Y2Mg3Cd5 in Amm2 by PET-OMat-S (machine-learned potential) => min. optical phonon freq. at Γ (imag. as negative) -34.88 cm^-1
monoclinic C1 N5 Zr6 in P2/m, no. 10, under uniaxial strain of +2.4% in the [100] direction by r2SCAN => cell volume per atom 12.4 Å³ per atom
rhombohedral Al1 Co4 Fe2 In1 in R3̄m, no. 166, biaxial ε_∥ = +1.2%, (0001) plane by PBE (remark: doubtful) => DOS within ~0.2 eV of E_F 0.309 states/eV per atom, degree of spin polarisation around E_F 40.55 %
cubic aluminium trifluoride (AlF₃) in Pm3̄m, no. 221, biaxial ε_∥ = +2%, (001) plane by r2SCAN (remark: doubtful) => directionally averaged hole effective mass (harmonic mean) 2.343 m0
rhombohedral C8 Ge1 Si7 in R3m, no. 160 by r2SCAN => cell volume per atom 10.5 Å³ per atom
BaSc4Si3 in P4/mmm by PBEsol => DOS within ~0.2 eV of E_F 0.751 states/eV per atom
tetragonal C3 Si1 in P4̄m2, no. 115, biaxial ε_∥ = +3%, (001) plane by TPSS => E_strain 24.69 meV per atom, mean in-plane stress (negative in compression) 15.66 GPa
CdHgSTe in R3m by PET-OMAD-S (machine-learned potential) => bulk modulus B 46 GPa